Computed values

With HSE06, we obtain for ordered Mg0.25Cd0.75S0.25Se0.75 in P3m1 a calculated smallest direct gap of 1.996 eV. With r²SCAN, we obtain for ordered Sn0.25Si0.75O2 in Immm (uniaxially strained by -2.25% along [100], zero transverse strain) a calculated smallest direct gap of 4.953 eV. With HSE06, we obtain for Na2ThAs2 in P-3m1 a calculated smallest direct gap of 2.087 eV, a shear modulus (Hill average) of 29.78 GPa, a Young's modulus (Hill average) of 73.43 GPa, an elastic constant C11 of 100.1 GPa, an elastic constant C12 of 29.54 GPa and an elastic constant C13 of 26.51 GPa. Calculations on dialuminum trisulfide (Al2S3) in Cm (with the lattice vectors of Ga2S3) with HSE06 yield a calculated smallest direct gap of 2.853 eV. Experiment gives unstrained Al2S3 (P61) a band gap of 4.1 eV.